| Crystal | Space group | Case | Method | Reciprocal of the direction-averaged inverse hole effective mass [m₀] | E(ε) − E(0) [meV per atom] | Direction-averaged in-plane stress σ$_{ip}$ (positive for tension) [GPa] |
|---|---|---|---|---|---|---|
| ordered W$_{0.5}$Mo$_{0.5}$S$_{1.5}$Se$_{0.5}$ | Cm, monoclinic | -0.75% biaxial strain in the (100) plane | r2SCAN+D3(BJ) | 0.796 | 1.957 | -2.152 |